Calculated properties

Crystal, Case, Theory, Remark, Result
amorphous SiO2 with 4.1 OH per nm², "H2 adsorbed on a full inhibitor layer of butylphosphonic acid (bound by BuPO3H2 + OH* → PC4H10O3* + H2O; 3.4 per nm²), 1.45 nm² cell, gas at 10 Pa", transition-state theory on rev-vdW-DF2//r²SCAN+rVV10, r2SCAN+rVV10 missed its lab check on layers' densities and losses; one patch of a glass that a learned potential made; the slab has a lower form, "log10 of the equilibrium fractional coverage by the intact molecule at 250 °C, ignoring reactions -7.9"
the gas-phase dissociation PH2(iPr) → PH(iPr) + H, -, ωB97M-V//ωB97X-D3(BJ), not checked against measurements, bond dissociation energy at 0 K 3.46 eV
bare Ru(0001) surface relative to amorphous Al2O3 with 7.2 OH nm⁻², "initial uptake of bis(ethylcyclopentadienyl)ruthenium after the inhibitor 3-hexyne (100 Pa; a full layer wherever it stays), 10 Pa precursor partial pressure", transition-state theory on optB88-vdW//r²SCAN+rVV10 (no better than guessing on published processes), "r2SCAN+rVV10 missed its lab check on sticking probabilities; first steps on ideal surfaces, not a film's selectivity; one patch of a glass that a learned potential made; the slab has a lower form; this approach missed its lab check on selectivity; uptake on Ru(0001) is rough", log10 of the uptake rate ratio of Ru(0001) to Al2O3 at 250 °C -2.8; log10 of the uptake rate ratio of Ru(0001) to Al2O3 at 350 °C -2.2
bare Pt(111), "reaction MoO2Cl2 → MoO2Cl* + Cl* (dissociative adsorption), 1.07 nm² cell", r²SCAN+rVV10, its electronic state is in doubt; the saddle covers only a later part of the step; the saddle may be that of another motion, "TS bond length of the Mo–Cl bond that is cleaved 3.26 Å; lower bound on ν‡ (imaginary mode, absolute value) 63 cm^-1"
amorphous InGaZnO4 surface with OH at an areal density of 6.9 nm⁻², "Ga atom (in C2H6Ga; bonded to 2 C, and to 2 O of the surface) of reacted GaMe3 (split into C2H6Ga (on O) and CH3 (on Ga)), 0.86 nm⁻² coverage", r²SCAN ΔSCF on r²SCAN+rVV10 geometries, "its lab check passed, but had no case like this; one small patch, and a learned potential made the glass; the surface is metastable, as it has a lower form; other products may be lower", XPS chemical shift of Ga 2p3/2 from the substrate component 0.05 eV; initial-state contribution to the Ga 2p3/2 core-level shift relative to the substrate peak -0.06 eV; final-state term of ΔE_B(Ga 2p3/2) relative to the substrate peak 0.11 eV
silicon, "Zn-vacancy complex (ZnSi–VSi), charge -1, spin 1/2, about Cs symmetry, nucleus: Si with 3 Si at 2.36 to 2.41 Å and 1 Zn at 2.76 Å, 3.62 Å from the atom with the most spin, mean of 2 alike", PBEsol on HSE06 geometries, -, spin density integrated over the atom's Voronoi cell 0.039 electrons
Σ21(541) STGB (tilt axis [-111]) in fcc-Rh, -, PBEsol, not checked against measurements; a lower structure may exist, W_sep (work of separation) 4.18 J/m^2
isolated neutral H–Sc diatomic system, "lowest electronic state found, unrestricted calculation", scalar-relativistic r²SCAN, -, net number of unpaired electrons at 0.05 Å 4; net number of unpaired electrons at 0.07 Å 4; net number of unpaired electrons at 0.1 Å 4; net number of unpaired electrons at 0.125 Å 4; net number of unpaired electrons at 0.15 Å 4; net number of unpaired electrons at 0.2 Å 2
SiHN(CH3)2* on Si-terminated PtSi(011) (setting with b < a < c), -, rev-vdW-DF2, -, minimum bond length from adsorbed-species nitrogen to surface silicon 1.93 Å; d_min(Si_ads-Si_surf) 2.31 Å; minimum bond length from adsorbed-species silicon to surface platinum 2.38 Å; intramolecular C–N bond length of the adsorbed species 1.49 Å; intramolecular N–Si bond length of the adsorbed species 1.92 Å; intramolecular Si–H bond length of the adsorbed species 1.50 Å
SiH2Br* → SiH2* + Br* on the Si-terminated tetragonal WSi2(112) surface, -, rev-vdW-DF2, not checked against measurements, energy of reaction with all species adsorbed separately -0.54 eV
"dissociative electron ionisation of an isolated MoF2(NH2) molecule giving neutral MoF(NH2), F⁺ and 2 outgoing electrons", -, B2GP-PLYP-D3(BJ)//ωB97X-D3(BJ), not checked against measurements, minimum energy thermochemically required for the reaction at 0 K 22.87 eV
gas-phase reaction ZrF4 → ZrF3 + F, -, ωB97M(2)//PBE0-D3(BJ), not checked against measurements, reaction enthalpy for bond cleavage at 298 K 648.6 kJ/mol